First-principles data

With HSE06 on r²SCAN geometries, we obtain for a metal with a share of the trapped electrons at an O vacancy holding one H (charge -1; with two electrons trapped on metals) in amorphous oxide of In and Ga in the atomic ratio 1:2 (remark: such values missed their lab check; a learned potential made the glass; some sites aren't minima in HSE06; some sites include a lasting rearrangement of the glass; most sites are probably less stable than at charge +1) an absolute ⁷¹Ga C_Q (mean of 17 sites where that metal is Ga) of 23.8 MHz, a min abs(C_Q) of ⁷¹Ga for 17 sites with Ga as that atom of 12.5 MHz, a highest gallium-71 quadrupolar coupling magnitude C_Q across 17 sites where the atom is gallium of 44.8 MHz and a 1σ dispersion of the absolute quadrupole coupling constant C_Q of gallium-71 over 17 sites occupied by gallium of 9.8 MHz.
Calculations on the nearest metal to an H on metal at an O vacancy holding two H (charge +2) in amorphous Ga-Zn oxide (Ga:Zn = 5:1) with DFT-r2SCAN (remark: such values missed their lab check; a learned potential made the glass) yield an absolute ⁷¹Ga C_Q (mean of 8 sites where that metal is Ga) of 19.9 MHz, a min abs(C_Q) of ⁷¹Ga for 8 sites with Ga as that atom of 13.5 MHz, a highest gallium-71 quadrupolar coupling magnitude C_Q across 8 sites where the atom is gallium of 33.6 MHz and a 1σ dispersion of the absolute quadrupole coupling constant C_Q of gallium-71 over 8 sites occupied by gallium of 7.2 MHz.
With LAK on r²SCAN geometries, we obtain for a metal with a share of the trapped electrons at interstitial H (charge -1; with two electrons trapped on metals) in amorphous InGaZnO_x (In/Ga/Zn molar ratio 1/1/2) (remark: such values missed their lab check; a learned potential made the glass; some sites may ionize in a larger cell; some sites aren't minima in HSE06; most sites include a lasting rearrangement of the glass; most sites are probably less stable than at charge +1) an absolute ⁷¹Ga C_Q (mean of 8 sites where that metal is Ga) of 22.0 MHz, a min abs(C_Q) of ⁷¹Ga for 8 sites with Ga as that atom of 7.4 MHz, a highest gallium-71 quadrupolar coupling magnitude C_Q across 8 sites where the atom is gallium of 31.9 MHz and a 1σ dispersion of the absolute quadrupole coupling constant C_Q of gallium-71 over 8 sites occupied by gallium of 6.9 MHz.
With HSE06 on r²SCAN geometries, we obtain for the nearest metal to an H on metal at interstitial H (charge -1) in amorphous InGaZnO_x (In/Ga/Zn molar ratio 3/2/1) (remark: such values missed their lab check; a learned potential made the glass; some sites include a lasting rearrangement of the glass; most sites probably have a lower form) a highest gallium-71 quadrupolar coupling magnitude C_Q across 9 sites where the atom is gallium of 30.7 MHz, a 1σ dispersion of the absolute quadrupole coupling constant C_Q of gallium-71 over 9 sites occupied by gallium of 6.0 MHz, a mean ⁷¹Ga quadrupolar coupling strength C_Q (magnitude) over 3 sites bonded to 3 O and 1 H of 21.0 MHz and a mean ⁷¹Ga quadrupolar coupling strength C_Q (magnitude) over 4 sites bonded to 4 O and 1 H of 20.2 MHz.
With HSE06 on r²SCAN geometries, we obtain for the nearest metal to an H on metal at interstitial H (charge -1) in amorphous InGaZnO_x (In/Ga/Zn molar ratio 1/3/2) (remark: such values missed their lab check; a learned potential made the glass; some sites include a lasting rearrangement of the glass; most sites probably have a lower form) an absolute ⁷¹Ga C_Q (mean of 12 sites where that metal is Ga) of 20.6 MHz, a min abs(C_Q) of ⁷¹Ga for 12 sites with Ga as that atom of 7.2 MHz, a highest gallium-71 quadrupolar coupling magnitude C_Q across 12 sites where the atom is gallium of 41.3 MHz, a 1σ dispersion of the absolute quadrupole coupling constant C_Q of gallium-71 over 12 sites occupied by gallium of 8.2 MHz, a mean ⁷¹Ga quadrupolar coupling strength C_Q (magnitude) over 5 sites bonded to 3 O and 1 H of 21.1 MHz and a mean ⁷¹Ga quadrupolar coupling strength C_Q (magnitude) over 6 sites bonded to 4 O and 1 H of 21.0 MHz.
Calculations on the nearest metal to an H on metal at an O vacancy holding two H (charge +2) in amorphous oxide of Ga and Zn in the atomic ratio 1:5 with DFT-r2SCAN (remark: such values missed their lab check; a learned potential made the glass; some sites include a lasting rearrangement of the glass) yield an absolute ⁷¹Ga C_Q (mean of 4 sites where that metal is Ga) of 9.9 MHz, a min abs(C_Q) of ⁷¹Ga for 4 sites with Ga as that atom of 7.3 MHz, a highest gallium-71 quadrupolar coupling magnitude C_Q across 4 sites where the atom is gallium of 13.5 MHz and a 1σ dispersion of the absolute quadrupole coupling constant C_Q of gallium-71 over 4 sites occupied by gallium of 2.9 MHz.
With LAK on r²SCAN geometries, we obtain for a metal with a share of the trapped electrons at an O vacancy (charge 0) in low-density a-InGaZnO₄ (ρ = 5.24 g/cm³) (remark: such values missed their lab check; a learned potential made the glass; some sites aren't minima in HSE06; some sites include a lasting rearrangement of the glass) an absolute ⁷¹Ga C_Q (mean of 26 sites where that metal is Ga) of 21.2 MHz, a min abs(C_Q) of ⁷¹Ga for 26 sites with Ga as that atom of 9.8 MHz, a highest gallium-71 quadrupolar coupling magnitude C_Q across 26 sites where the atom is gallium of 37.8 MHz and a 1σ dispersion of the absolute quadrupole coupling constant C_Q of gallium-71 over 26 sites occupied by gallium of 7.4 MHz.